| Formula | Space group | Case | Method | Remark | Result |
|---|---|---|---|---|---|
| amorphous In-Ga oxide (In:Ga = 3:1) | - | O atom (bonded to 1 In and 2 Ga; to 2 In and 1 Ga without the defect; 2.46 Å from the defect) at an O vacancy holding one H (charge -1; as H on metal; the missing O was bonded to 2 In and 1 Ga; nearest metals In at 2.0 Å, In at 2.0 Å, In at 3.4 Å, In at 3.4 Å and In at 3.5 Å) | r²SCAN | such values missed their lab check; a learned potential made the glass; metals trap two of the electrons, and in HSE06 such forms are almost never as stable as charge +1 | nuclear quadrupole coupling constant C_Q of ¹⁷O 5.55 MHz; EFG asymmetry parameter η 0.29 |
| amorphous In-Ga-Zn oxide (In:Ga:Zn = 2:3:1) | - | O atom (bonded to 1 In and 2 Ga at 1.86 to 2.21 Å), defect-free, quenched sample 1 | r²SCAN with semicore states | such values missed their lab check; a learned potential made the glass | nuclear quadrupole coupling constant C_Q of ¹⁷O 5.06 MHz |
| diffusion of the Si vacancy along the coherent interface of C54 TiSi2(001) with O-terminated α-quartz SiO2(0001) | - | matched at 1:1 surface cells, rotated by 0.1°, SiO2 strained by -2.9% and -3.4%, with a the shortest axis and c the longest | r²SCAN | this method missed its lab check; an idealized interface | E$_{m}$ along [110] 1.51 eV; migration activation energy in-plane, at right angles to [110] 1.25 eV; migration barrier along the easiest direction, referenced to bulk 0.86 eV; migration barrier in the easiest direction minus the bulk's, plus the segregation energy -1.55 eV |
| non-crystalline In-Zn oxide of metal composition In:Zn = 1:3 | - | O atom (neighbours Zn at 1.88 Å (which has 3 O), Zn at 1.95 Å (4 O), Zn at 1.99 Å (4 O), Zn at 2.00 Å (4 O); 3.8 Å from the defect) at an O vacancy holding one H (charge -1; as H on metal; the missing O was bonded to 3 In and 1 Zn; nearest metals In at 1.7 Å, Zn at 2.0 Å, Zn at 2.2 Å, Zn at 2.7 Å and Zn at 3.0 Å) | LAK ΔSCF on r²SCAN geometries | not checked against measurements; a learned potential made the glass; it may ionize in a larger cell; metals trap two of the electrons, and in HSE06 such forms are almost never as stable as charge +1; without the cell's charged background, about 0.2 eV higher per unit of positive charge | O 1s binding energy relative to the average for oxygen in the defect-free film 0.74 eV |
| isolated system of one neutral fluorine atom and one neutral indium atom | - | state: lowest found, energy reference: free atoms | scalar-relativistic PBE0 | not checked against measurements | interatomic potential energy U(r) at r = 0.2 Å 8192.5 eV; interatomic potential energy U(r) at r = 0.25 Å 5045.8 eV; interatomic potential energy U(r) at r = 0.3 Å 3304.7 eV; interatomic potential energy U(r) at r = 0.35 Å 2289.2 eV; interatomic potential energy U(r) at r = 0.4 Å 1649.4 eV; interatomic potential energy U(r) at r = 0.45 Å 1203.8 eV |
| oxidation by aqueous peracetic acid (PAA) of the Ge–Ge bond in germanium modeled as a GeH(GeH$_{3}$)F–GeH$_{3}$ cluster | - | 3 additional explicit water molecules, 1 M etchant, stepwise oxidation | r²SCAN-D4/SMD//B3LYP-D4 | this method missed its lab check | G$_{rel}$ of the reactant complex (RC) at 25 °C, with the infinitely separated reactants set to zero 25.6 kJ mol⁻¹; G$_{rel}$ of the intermediate (adduct, 25 °C, separated reactants as reference) 48.3 kJ mol⁻¹; Gibbs free energy of TS2 (Ge–O bond formation, Ge–Ge and O–O bond cleavage) relative to the separated reactants at 25 °C 69.7 kJ mol⁻¹; ΔG(separated reactants → product complex) at 25 °C -341.3 kJ mol⁻¹ |
| Bi-doped SiGe (F-43m, 2.2×10²⁰ cm⁻³, 0.926% of Si sites substituted) | - | ordered alloy supercell, periodic charge-neutral doping, pristine r2SCAN lattice constants, SOC not included | r²SCAN | the same calculation in HSE06 missed its lab check | calculated shift in bandgap energy from the undoped to the doped crystal (host-like band edges) -0.017 eV |
| the reaction CH3C(CH)CH2* → CH3C(C)CH2* + H* on Al-terminated RuAl(100) | - | - | harmonic transition-state theory on r²SCAN+rVV10//rev-vdW-DF2 | the same calculation in rev-vdW-DF2 missed its lab check on barriers | log10 k$_{fwd}$ (s⁻¹) at 200 °C 1.7; log10 k$_{fwd}$ (s⁻¹) at 300 °C 3.6; log10 k$_{fwd}$ (s⁻¹) at 400 °C 5.0; log₁₀(k_−1/s⁻¹), reverse step, per site with θ = 1 for each reacting adsorbate, T = 300 °C 7.1 |
| cubic PdHg | P2$_{1}$3, no. 198 | r2SCAN-relaxed structure | r²SCAN + Boltzmann transport with a constant mean free path | this method missed its lab check | Hall carrier concentration n$_{H}$ at 295 K (from the magnitude of the mean R$_{H}$) 4.56 ×10²² cm⁻³; Hall mobility μ$_{H}$ at 295 K per nanometer of mean free path 1.05 cm2/V·s |
| reaction HCl* → Cl* + H* on Si/Ti-terminated C54-TiSi2(131) (axes a < b < c) | - | - | RPBE//rev-vdW-DF2 | probably too high; no saddle, as the path falls straight to the products; a reactant or product has no intact minimum | apparent barrier along the proposed path, referenced to the gas-phase reactant -0.31 eV |
| ZB GaAs | - | point defect Fe$_{Ga}$ | HSE | this method missed its lab check on levels | E$_{ZPL}$ (electron capture, initial charge 0) 0.98 eV |
| first intermediate in the aqueous cleavage of the Si-Si bond of SiH2(OH)-SiH2OH (a cluster model of silicon) by water | - | 3 further explicit waters, in pure water, associative path; at this point: adduct | ωB97M-V/SMD//B3LYP-D4 | - | Wiberg bond order between the central Si and the leaving Si 0.90; net atomic charge of the silicon centre from intrinsic atomic orbitals 0.89 e; partial charge on the leaving silicon from intrinsic atomic orbital analysis 0.73 e |
| gaseous Sn(vinyl)3 | - | name: trivinyltin | ωB97M-V//ωB97X-D3(BJ) | not checked against measurements | IE_v 7.16 eV; AIE 6.19 eV; VEA 1.27 eV; electron affinity (adiabatic) 1.97 eV; first VDE of the corresponding monoanion 2.53 eV |
| non-crystalline In–Ga–Zn oxide with [In]:[Ga]:[Zn] = 2:2:1 | - | In atom (bonded to 5 O; 3.29 Å from the defect) at interstitial H (charge +1; as a hydroxyl; nearest metals Zn at 2.5 Å, Zn at 2.7 Å, Ga at 2.8 Å, In at 2.8 Å and In at 2.9 Å) | LAK on r²SCAN geometries | such values missed their lab check, which had only other elements; a learned potential made the glass | quadrupole coupling constant C_Q of ¹¹⁵In 144 MHz |
| clean Si(100)-p(2×2) with buckled dimers | - | surface Si atom (bonded to 3 Si, and to Si of the adsorbate; 0.2 Å below the adsorbate-free surface's top heavy atom) beside reacted SiMe3(NHSiMe3) (split into C3H9Si (on Si) and C3H10NSi (on Si)), 0.85 nm⁻² coverage | r²SCAN+rVV10 | other products may be lower | smallest bond length d(Si–Si) 2.36 Å; longest Si-Si bond distance 2.45 Å; d(Si–Si) to the adsorbate 2.36 Å |
| HCN adsorbed on the Co(0001) surface | - | - | detailed balance with unit sticking on optB88-vdW//rev-vdW-DF2 | the same calculation in rev-vdW-DF2 missed its lab check on binding energies | log10 of the thermal desorption rate constant k$_{des}$ in s⁻¹ at 200 °C -1.4; log10 of the thermal desorption rate constant k$_{des}$ in s⁻¹ at 300 °C 1.7; log10 of the thermal desorption rate constant k$_{des}$ in s⁻¹ at 400 °C 3.9 |
| AlCl3 adsorbed on zinc-blende ZnS(110), with one H2S for each top Zn, a third of them split into SH and H | - | undissociated, 0.82 molecules/nm² | r²SCAN+rVV10 | - | d$_{min}$(Al_ads-S_surf) 2.33 Å; smallest H-acceptor separation among surface-donated S-H···Cl hydrogen bonds 2.30 Å; largest change in Al-Cl bond length on adsorption 0.087 Å |
| H$_{2}$O adsorbed on the Mo(111) surface | - | - | rev-vdW-DF2 | this method missed its lab check | adsorption energy ΔE$_{ads}$ (exothermic negative) -0.77 eV |
| CNC(CH₂)NC* dissociation into CH₂CNC* and CN* on Ru(0001) with 7.9 preadsorbed CH per nm² | - | periodic surface cell of 1.02 square nanometres | rev-vdW-DF2 | the layer has a lower arrangement that the search missed; counts from the reactant's rearranged layer | breaking N-C bond distance at the TS 2.13 Å; transition-state imaginary-mode wavenumber with immobile slab atoms, sign dropped 176 cm⁻¹; q$_{Bader}$(ads) at the TS -1.32 e; ZPE correction to the forward barrier -0.09 eV |
| monoclinic (P21/c) Hf0.5Zr0.5O2 with C on 12.5% of the cation sites | - | stress-free, one quasi-random Hf14Zr14C4O64 cell | r²SCAN+rVV10 | - | mean BEC of C 2.68 e; mean BEC of Hf 5.03 e; mean BEC of Zr 5.12 e; mean BEC of O -2.39 e |
| clean (110) facet of W | - | reaction HfCl4 → HfCl3* + Cl* at a full inhibitor layer of p-toluidine (bound by toluidine → C7H8N* + ½ H2; 2.0 per nm²), in-plane cell area 1.48 nm² | optB88-vdW//r²SCAN+rVV10 | not checked against measurements; an unconfirmed saddle | transition-state level, with the zero of energy at the separated reactants -0.19 eV; reaction barrier from the adsorbed state 1.13 eV; change in transition-state energy due to the inhibitor (inhibited − uninhibited, most favorable site on each) 2.26 eV |
| non-crystalline In–Ga–Zn oxide with [In]:[Ga]:[Zn] = 4:2:3 | - | Zn atom (bonded to 4 O; to 5 O without the defect; 2.73 Å from the defect) at an O vacancy (charge 0; the missing O was bonded to 1 In, 1 Ga and 1 Zn; nearest metals In at 1.4 Å, Zn at 1.9 Å, Zn at 2.7 Å, Ga at 3.1 Å and In at 3.4 Å) | HSE06 on r²SCAN geometries | such values missed their lab check; a learned potential made the glass | electric quadrupole interaction constant C_Q(⁶⁷Zn) 40.2 MHz |
| adsorbed SiH$_{4}$ on clean NiAl(110) | - | undissociated, 1.08 molecules/nm² | r²SCAN+rVV10 | partly dissociated, with a bond stretched by over 18% | deformation energy of the surface 0.45 eV; adsorbate contribution to the deformation energy 2.07 eV; interaction energy (E$_{int}$) of the distorted fragments, adsorbate and surface -3.70 eV; non-local van der Waals contribution to the adsorption energy -0.23 eV; ΔZPE of adsorption -0.01 eV; highest adsorbate harmonic frequency 2160 cm⁻¹ |
| isolated system of one neutral technetium atom and one neutral thallium atom | - | state: lowest found, energy reference: free atoms | scalar-relativistic CCSD(T) | not checked against measurements; lacks spin-orbit coupling, which matters here | interatomic potential energy U(r) at r = 1.8 Å 10.37 eV; interatomic potential energy U(r) at r = 2 Å 3.566 eV; interatomic potential energy U(r) at r = 2.2 Å 0.720 eV; interatomic potential energy U(r) at r = 2.4 Å -0.293 eV |
| InGaZnO$_{4}$ (amorphous, quench rate = 270 K/ps) | - | Zn atom (bonded to 4 O; 3.75 Å from the defect) at an O vacancy holding two H (charge +2; as one H on metal and a hydroxyl; the missing O was bonded to 2 In and 1 Ga; nearest metals Ga at 1.8 Å, In at 2.4 Å, Zn at 2.9 Å, In at 3.0 Å and In at 3.7 Å) | HSE06 on r²SCAN geometries | such values missed their lab check; a learned potential made the glass | electric quadrupole interaction constant C_Q(⁶⁷Zn) -12.9 MHz |
| gas-phase reaction BiMe2(OtBu) → BiMe2 + OtBu | - | - | ωB97M(2)//PBE0-D3(BJ) | not checked against measurements | bond dissociation enthalpy, ΔH_298 266.4 kJ mol⁻¹ |
| elementary step NH(ads) + O(ads) → OH(ads) + N(ads) on Cu(111) | - | - | harmonic transition-state theory on optB88-vdW//rev-vdW-DF2 | the same calculation in rev-vdW-DF2 missed its lab check on barriers | log10(k$_{f}$/s⁻¹) at 200 °C, per site at unit coverages -2.0; log10(k$_{f}$/s⁻¹) at 300 °C, per site at unit coverages 0.6; log10(k$_{f}$/s⁻¹) at 400 °C, per site at unit coverages 2.5; log₁₀(k_−1/s⁻¹), reverse step, per site with θ = 1 for each reacting adsorbate, T = 300 °C 6.2 |
| gaseous SiH2(CO) | - | name: carbonyldihydridosilicon | r²SCAN-D4//ωB97X-D3(BJ) | not checked against measurements | IE_v 8.95 eV; AIE 8.45 eV; electron affinity (adiabatic) 0.65 eV; first VDE of the corresponding monoanion 1.39 eV |
| substitutional Al on Si sites at the (110) twin boundary of MnP-type NiSi | - | Si-site substitution, d = 1.9 Å from the GB plane, GB area per solute 0.68 nm² | r²SCAN | not checked against measurements | energy of the segregated solute minus that of the solute on a substitutional site in bulk NiSi 0.00 eV |
| gaseous AsH(NHMe)2 | - | name: bis(methylamino)arsine | ωB97M-V without VV10//ωB97X-D3(BJ) | - | dipole moment 1.80 D |
| monoclinic HfO2 | P21/c | Al on Hf's site, charge +1 | HSE | rough, as a distortion around the defect is nearly unstable | k$_{stretch}$(Al–O) for the nearest O 10.4 eV/Å²; bond-stretching force constant between aluminum and its 2nd closest oxygen atom 6.5 eV/Å²; k$_{stretch}$(Al–O) for the 3rd nearest O 6.8 eV/Å²; bond-stretching force constant k between Al and its 4th closest O atom 3.1 eV/Å²; bond-stretching force constant k between Al and its 5th closest O atom 0.0 eV/Å²; bond-stretching force constant k between Al and its 6th closest O atom -3.6 eV/Å² |
| Zr(NEtMe)4 adsorbed on bare bixbyite In2O3(111) | - | undissociated, 0.56 molecules/nm² | r²SCAN+rVV10 | - | d$_{min}$(N_ads-In_surf) 2.30 Å; d$_{min}$(Zr_ads-O_surf) 2.25 Å; largest change in Zr-N bond length on adsorption 0.213 Å; largest change in C-N bond length on adsorption 0.030 Å; largest change in C-H bond length on adsorption -0.014 Å |